According to r2SCAN+U, GaFeCu2O4 in P-3m1, #164 has a ratio of bulk to shear moduli (K/G) of 2.84, a speed of sound (longitudinal) of 6.46 km s⁻¹, a shear wave velocity of 3.16 km s⁻¹, a vm of 3.55 km s⁻¹, a Debye temp. of 473 K and a κL,min of 1.4 W m-1 K-1. At the DFT-r2SCAN level, Ba4Pt9In13 in P-6m2 shows a N(EF) including spin-orbit coupling of 0.44 per eV per atom. According to DFT-r2SCAN, Ti6Ir5Cu in Cmmm has a real dielectric function ε1(633 nm) of 4.3 and an imaginary part of the dielectric function at 633 nm of 20. At the DFT-r2SCAN level, cesium peroxodisulfate in P21/c, #14 shows a band gap pressure coefficient of -2.0 meV/GPa, a calculated hydrostatic deformation potential of the gap (dE_g/dlnV) of 0.03 eV, a calculated derivative of the smallest direct gap with respect to ln V of 0.05 eV and a hydrostatic bulk modulus of 15.9 GPa. According to DFT-r2SCAN, CaMnAl4 in Pmma has an abs(CQ) for Mn of 13.3 MHz and a highest Mn NQR frequency of 3.60 MHz. At the r2SCAN+rVV10 level, Y3AsTe2 in P-3m1, #164 shows an interband contribution to ε2 at 0.5 eV of 32, an interband contribution to ε2 at 0.75 eV of 6.5, an interband contribution to ε2 at 1 eV of 2.7, an interband contribution to ε2 at 1.25 eV of 1.6, an interband contribution to ε2 at 1.5 eV of 1.3 and an interband contribution to ε2 at 2 eV of 2.1. At the DFT-r2SCAN level, Cu2Rh2La3Si4 in Immm, #71 shows a plasma frequency of 3.71 eV, a root-mean-square Fermi velocity of 4.12 ×10⁵ m/s, a ρλ of 15.8 ×10⁻¹⁶ Ω m², a plasma frequency along the direction where it is lowest of 3.30 eV, a largest principal plasma frequency of 4.20 eV and a resistivity–mean free path product along the best axis of 13.1 ×10⁻¹⁶ Ω m². At the DFT-r2SCAN level, Ir2GaB2 in I4/mmm shows a volume of 11 A^3/atom.